{"compound": "A15 Nb3Sn", "space_group": "Pm-3n", "system": "Be substituting for Sn, 1 in 8", "method": "PBEsol", "average DOS within approximately ±0.4 eV of the Fermi level [states/eV per atom]": 1.150}
{"compound": "Ga2MnCr3", "space_group": "P4mm", "system": "Al(Ga) (next to 6 Cr, 4 Ga and 4 Mn), 1 of 8 replaced", "method": "MGGAC", "average DOS within approximately ±0.4 eV of the Fermi level [states/eV per atom]": 0.710}
{"compound": "CoZrHfSi2", "space_group": "C2/m", "method": "HISS", "average DOS within approximately ±0.4 eV of the Fermi level [states/eV per atom]": 0.414}
{"compound": "Zr2Hf3CN4", "space_group": "C2/m", "system": "Pb(Zr), 1 of 6 replaced", "method": "r²SCAN", "average DOS within approximately ±0.4 eV of the Fermi level [states/eV per atom]": 0.258}
{"compound": "Pd9ZrSb2", "space_group": "P4/mmm", "system": "neutral Zr(Sb), calculated in a cell of 24 atoms", "method": "PBEsol", "average DOS within approximately ±0.4 eV of the Fermi level [states/eV per atom]": 0.379}
{"compound": "PdWV", "space_group": "P4/nmm", "method": "HSE06", "average DOS within approximately ±0.4 eV of the Fermi level [states/eV per atom]": 0.530}
{"compound": "AlHf3CN", "space_group": "P-3m1", "system": "Si(C), 1 of 8 replaced", "method": "HSE12", "remark": "doubtful: the average over energy may be far from the value at the Fermi level itself, and can even change the other way", "average DOS within approximately ±0.4 eV of the Fermi level [states/eV per atom]": 0.270}
{"compound": "Pd5PtAs", "space_group": "P4/mmm", "system": "Ga(As), 1 of 4 replaced", "method": "r²SCAN", "average DOS within approximately ±0.4 eV of the Fermi level [states/eV per atom]": 0.784}
{"compound": "Ga3AgCa2Ge4", "space_group": "C222", "system": "Sn(Ga) (4-fold site), 1 of 9 replaced", "method": "BEEF-vdW", "average DOS within approximately ±0.4 eV of the Fermi level [states/eV per atom]": 0.318}
{"compound": "NiIrTiSc", "space_group": "F-43m", "system": "Pt(Ni), 1 of 8 replaced", "method": "optB86b-vdW", "average DOS within approximately ±0.4 eV of the Fermi level [states/eV per atom]": 0.908}
{"compound": "Y6Ag4AlGa", "space_group": "C2/m", "method": "r²SCAN", "average DOS within approximately ±0.4 eV of the Fermi level [states/eV per atom]": 0.727, "Voigt–Reuss–Hill shear modulus [GPa]": 29.82, "E_VRH [GPa]": 78.49, "enthalpy of mixing ΔH_mix from the P-3m1 end members Y3Ag2Al and Y3Ag2Ga [meV per atom]": 0.143, "Poisson's ratio νH in the Hill approximation": 0.316, "isotropic aggregate VP [km/s]": 4.229}
{"compound": "Pd7CaTa8", "space_group": "Cm", "system": "middle dopant pair", "method": "HSE06", "average DOS within approximately ±0.4 eV of the Fermi level [states/eV per atom]": 0.565}
{"compound": "Al2GaInHf8N4", "space_group": "Imm2", "method": "GAM", "average DOS within approximately ±0.4 eV of the Fermi level [states/eV per atom]": 0.333}
{"compound": "L12 PtFe3", "space_group": "Pm-3m", "method": "HISS", "remark": "doubtful: the run may have ended in a false, metastable or unconverged electronic or spin state", "average DOS within approximately ±0.4 eV of the Fermi level [states/eV per atom]": 0.594, "spin polarization near the Fermi level [%]": -74.31, "largest single-site spin moment (m_max) [μB]": 3.290, "expt.": "ordered moment = 2.7 μB (Cu3Au type, for Fe, 4.2 K, atomically ordered)"}
{"compound": "marcasite-type ruthenium dinitride", "system": "Cu(Ru), 1 of 8 replaced", "method": "LDA", "average DOS within approximately ±0.4 eV of the Fermi level [states/eV per atom]": 0.489}
{"compound": "MoZr2Si6", "space_group": "C222", "method": "HSE06", "average DOS within approximately ±0.4 eV of the Fermi level [states/eV per atom]": 0.216}